Calculated properties

r2SCAN+rVV10 run on Pb adatom on a free-standing 1H-WS2 monolayer with a nearest-neighbour S divacancy in the top layer, at the saddle point for penetration through the sheet finished: out-of-plane position relative to the sheet center plane = -1.47 Å, QTAIM charge of Pb = 0.72 e, Hirshfeld magnetic moment of Pb = 0.00 Bohr magnetons, spin moment of the whole cell (N↑ − N↓) = 0.0 Bohr magnetons, shortest Pb-S distance = 2.37 Å, shortest Pb-W distance = 2.61 Å
r2SCAN with HSE06 band edges run on ordered Mg0.5Zn0.5O (Pmc2_1, no. 26), Ar in an interstitial position (Ar_i), ordered alloy, under the most favorable growth conditions for the defect, Δμ_Ar = 0 eV relative to the elemental phase (remark: a lower state may be missing; not checked against measurements) finished: defect formation energy ΔHD,q (q = 0, EF = EV) = 5.15 eV, formation energy ΔEf with the Fermi level at the center of the bandgap = 5.15 eV
harmonic transition-state theory on RPBE//rev-vdW-DF2 run on reaction SiH2Cl2* → SiHCl2* + H* on Si-terminated IrSi(011) (axes b < a < c) precovered with 4.4 PF3 per nm², cell cross-section 1.57 nm^2 finished: log10 kb (s⁻¹ per site, unit coverages) at 300 °C = 7.3, decadic logarithm of the reactive sticking coefficient at 300 °C in the absence of blocking by the layer = -20.4
GGA-PBEsol run on β-Si3N4(0001) with 6.0 NH2 and 6.0 NH per nm², band of the N-H stretch of hydrogen-bonded NH bonded to two Si (one mode per cell) at the reacting site after the step N-H* + HfBr4 → N-HfBr3* + HBr, 1.5 nm² cell (remark: such values missed their lab check in r2SCAN+rVV10; the product may have lower forms) finished: harmonic vibrational frequency = 2803 1/cm
PBEsol on HSE06 geometries run on c-Si, substitutional Au next to Mn in an interstitial position (Au_Si–Mn_i), charge +1, spin 3/2, about C3v symmetry, nucleus: Si with 3 Si at 2.35 to 2.37 Å, 1 Au at 2.50 Å and 1 Mn at 2.72 Å, 2.72 Å from the atom with the most spin, mean of 3 alike (remark: may be spin-contaminated; sensitive to the k-mesh; the isotropic part lacks core polarization) finished: isotropic hyperfine constant a(²⁹Si) = 14.8 MHz, b(²⁹Si) (A∥ = a + 2b) = 4.43 MHz
HSE06 hybrid DFT run on Si on C's site near the interface of nitrided SiO2 on the polar faces of 4H-SiC, 3.1 Å into the 4H-SiC from interface 2, the C face, (000-1), of 4H-SiC against nitrided SiO2, at a site bonded to 4 Si (remark: one site in one model) finished: integrated spin density in charge state +4 = 0.00 Bohr magnetons, shortest bond length of the Si atom, to C, charge state +4 = 1.796 Å, atomic charge of Si in the intrinsic atomic orbital basis, charge state +4 = 0.80 e
detailed balance with unit sticking on r2SCAN+rVV10//rev-vdW-DF2 run on SiH3Br on the Mo/Si-terminated (110) surface of tetragonal MoSi2 (remark: the same calculation in rev-vdW-DF2 missed its lab check on binding energies) finished: log10(kd/s⁻¹) for desorption at 200 °C = -2.3, log10(kd/s⁻¹) for desorption at 300 °C = 0.9, log10(kd/s⁻¹) for desorption at 400 °C = 3.2
LAK on r2SCAN geometries run on amorphous Ga-Zn oxide (Ga:Zn = 5:1), Ga atom (bonded to 5 O; 3.98 Å from the defect) at interstitial H (charge +1; as a hydroxyl; nearest metals Ga at 2.4 Å, Zn at 2.5 Å, Ga at 3.0 Å, Ga at 3.1 Å and Ga at 3.2 Å) (remark: such values missed their lab check; a learned potential made the glass) finished: ⁷¹Ga C_Q = 11.8 MHz
DD-RSH-CAM run on ordered Sc0.125Al0.875N (Cm, no. 8), Ag incorporated on the Al sublattice (Ag_Al), chemically ordered alloy, 2a site, 4 N neighbors, mean bond length 1.91 Å (remark: less sure for a partly filled d or f shell) finished: (+1/0) level relative to the valence band maximum = 1.39 eV, donor ionization energy (+1/0) = 4.61 eV, acceptor ionization energy (0/−1) = 2.02 eV, (0/−1) level's depth below the conduction band minimum = 3.98 eV, (−1/−2) level relative to the valence band maximum = 2.70 eV, (−1/−2) level's depth below the conduction band minimum = 3.31 eV
r2SCAN meta-GGA run on amorphous In-Ga-Zn-O (In:Ga:Zn = 1:4:1), O atom (bonded to 2 Ga and 1 Zn; to 3 Ga and 1 Zn without the defect; 2.74 Å from the defect) at interstitial H (charge +1; as a hydroxyl; nearest metals Ga at 2.3 Å, Zn at 2.4 Å, Zn at 2.4 Å, Ga at 2.7 Å and Ga at 3.0 Å) (remark: such values missed their lab check; a learned potential made the glass) finished: ¹⁷O C_Q = -4.22 MHz, quadrupole asymmetry parameter η = 0.56
HSE06 on r2SCAN geometries run on amorphous In-Ga-Zn-O (In:Ga:Zn = 4:1:1), O atom (bonded to 3 In; 3.78 Å from the defect) at an O vacancy holding two H (charge +2; as one H on metal and a hydroxyl; the missing O was bonded to 3 In and 1 Zn; nearest metals In at 2.1 Å, In at 2.3 Å, Zn at 2.3 Å, In at 2.6 Å and Ga at 3.3 Å) (remark: such values missed their lab check; a learned potential made the glass) finished: ¹⁷O C_Q = 6.21 MHz
HSE06 hybrid DFT run on a Ge dangling bond (backed by two Ge and one Si) near the interface of SiO2 on relaxed Si0.25Ge0.75(001), 0.5 Å into the Si0.25Ge0.75 from interface 2, total charge 0, reaction: Ge• + H2O → Ge-OH + H (remark: one path at one site in one model; the released atom ends up bonded, not free; an end point may not be fully relaxed; more than one step, with one saddle converged; not checked against measurements) finished: apparent reaction barrier measured from the isolated neutral dangling bond and gaseous H2O = 1.82 eV
rev-vdW-DF2 on r2SCAN+rVV10 geometries run on amorphous SrTiO3, reaction Sr-O + NH3 → Sr-NH2 + H-O of one molecule with one Sr-O bond, at one 2.41 Å bond picked for a low transition state, with the attacked Sr bonded to 7 O, and the leaving O to 2 Ti and 1 Sr at angles of 106° and 159° to the bond (remark: barely checked against measurements; a learned potential made the glass; other bonds change too; probably about 0.2 eV too low, to judge by coupled cluster on molecules; the search is unsure in glasses with a metal; the attacked bond doesn't fully break) finished: energy of the activated complex relative to the free gas and the bare glass = 0.57 eV
HSE06 on r2SCAN geometries run on an extra Ir atom in borophosphosilicate glass with three B and two P to 14 Si, charge +1, Fermi level at mid-gap, mean over cells' lowest sites (remark: not checked against measurements; the glass is a bond-switching model) finished: solution energy (atomic Ir reference) = -1.83 eV
r2SCAN+rVV10 run on fluorinated anatase TiO2(101), with 5.2 terminal F and 5.2 bridging F per nm², surface F atom (bonded to Si of the adsorbate; 1.3 Å above the adsorbate-free surface's top heavy atom) beside reacted SiH2I2 (split into FH2ISi (with F from the slab, with no bond to the surface) and I (on Ti)), coverage 0.86 per nm² (remark: other products may be lower) finished: r(F_surf–Si_ads) = 1.59 Å
G0W0@ωB97X-D3(BJ)//ωB97X-D3(BJ) run on gaseous FeCpEt(CO), name: carbonyl(cyclopentadienyl)(ethyl)iron (remark: not checked against measurements; a ground state's spin is unsure) finished: BE of occupied level 13 (levels counted from the highest, degeneracies grouped) = 15.0 eV, BE of occupied level 14 (levels counted from the highest, degeneracies grouped) = 15.3 eV, BE of occupied level 15 (levels counted from the highest, degeneracies grouped) = 15.7 eV, BE of occupied level 16 (levels counted from the highest, degeneracies grouped) = 17.8 eV, BE of occupied level 17 (levels counted from the highest, degeneracies grouped) = 18.1 eV, BE of occupied level 18 (levels counted from the highest, degeneracies grouped) = 18.2 eV
LAK on r2SCAN geometries run on amorphous indium gallium oxide with an atomic In:Ga ratio of 2:1, O atom (bonded to 2 In and 1 Ga; 3.32 Å from the defect) at an O vacancy holding one H (charge -1; as H on metal; the missing O was bonded to 2 In and 1 Ga; nearest metals Ga at 1.9 Å, In at 2.2 Å, In at 2.3 Å, In at 3.0 Å and In at 3.6 Å) (remark: such values missed their lab check; a learned potential made the glass; it may ionize in a larger cell; metals trap two of the electrons, and in HSE06 such forms are almost never as stable as charge +1; includes a lasting rearrangement of the glass) finished: ¹⁷O C_Q = 4.08 MHz
r2SCAN on HSE06 geometries run on α-Al2O3 (R-3c, no. 167), Ca incorporated on the Al sublattice next to Zr incorporated on the Al sublattice (Ca_Al–Zr_Al), charge +1, spin 1/2, about C1 symmetry, nucleus: O with 3 Al at 1.86 to 1.93 Å, 1 O at 2.12 Å and 1 Ca at 2.13 Å, 2.12 Å from the atom with the most spin (remark: in a test radical the isotropic part was over 25% off the all-electron value) finished: ¹⁷O Fermi contact term = -84.6 MHz, anisotropic part b of the ¹⁷O hyperfine interaction (A∥ = a_iso + 2b) = -67.7 MHz
r2SCAN on HSE06 geometries run on monoclinic HfO2, Lu incorporated on the Hf sublattice next to Li in an interstitial position (Lu_Hf–Li_i), charge +1, spin 1/2, about C1 symmetry, nucleus: Li with 5 O at 1.80 to 2.31 Å, 2 Hf at 2.48 to 2.75 Å and 1 Lu at 2.60 Å, part of the defect, 3.43 Å from the atom with the most spin finished: a_iso(⁷Li) = -0.61 MHz, anisotropic ⁷Li hyperfine constant b (A∥ = a + 2b) = 0.50 MHz, CQ(⁷Li) = 0.28 MHz, spin-up minus spin-down electron count in the atom's Voronoi cell = 0.000 electrons
HSE06 hybrid DFT run on hexagonal La2O3 (P-3m1, no. 164), Si incorporated on the La sublattice (Si_La), total magnetic moment 1 μB for q = 0 and 0 μB for q = -1, metastable configuration at q = -1 (remark: one charge is never the lowest (negative U); depends on the cell's size; the host also self-traps holes; such energies were too low in their lab check) finished: vertical emission energy for recombination of a valence band hole with the defect in charge state -1 = 4.10 eV
DD-r2SCAN + one-dimensional multiphonon theory with HSE06 coupling run on wurtzite ZnO (P63mc), Tc on Zn's site, net spin 3 μB at charge +2 and 4 μB at charge +1, in a metastable form at charge +2 (remark: from an extrapolated curve; such values missed their lab check badly, and real capture can be far faster) finished: direct multiphonon-emission cross section for valence-band hole capture at 300 K, q = +1 = 2e-21 cm²
HSE06 on r2SCAN geometries run on amorphous In-Ga-Zn-O (In:Ga:Zn = 1:1:4), In atom (bonded to 5 O; 2.55 Å from the defect) at interstitial H (charge +1; as a hydroxyl; nearest metals Zn at 2.4 Å, In at 2.5 Å, Zn at 2.5 Å, In at 2.6 Å and Zn at 2.7 Å) (remark: such values missed their lab check, which had only other elements; a learned potential made the glass; includes a lasting rearrangement of the glass) finished: ¹¹⁵In quadrupolar coupling constant C_Q = 215 MHz
TASK on r2SCAN geometries run on rutile GeO2 (P42/mnm) with Hf at 2.08% of the Ge positions and a dopant density of 7.5 × 10²⁰ /cm³, neutral dopants on a regular lattice, r2SCAN cell of the dopant-free crystal, SOC off (remark: the same calculation in HSE06 missed its lab check) finished: calculated shift in bandgap energy from the undoped to the doped crystal (host-like band edges) = 0.111 eV
PBEsol on HSE06 geometries run on simulation model 2 of a non-crystalline SiO2 layer over non-crystalline InGaZnO4, O vacancy with added N (charge +1; 2.2 Å into the amorphous InGaZnO4 from the interface; nearest its centre are N at 0.0 Å, O at 1.4 Å and Ga at 1.9 Å) in a stack (remark: atoms' shifts narrowly missed their lab check; one small model of the interface; includes a wider rearrangement of the stack; atoms move off their sites) finished: defect-induced O 1s BE shift in the initial-state approximation (one atom, 3.3 Å from the defect center) = 0.42 eV, initial-state ΔBE(O 1s) due to the defect (avg. of 2 atoms, 3.4 Å from defect center) = 0.23 eV